AM05 predicts that BeZn$_{3}$Se$_{3}$Te [R3m] has a computed smallest direct gap of 0.805 eV.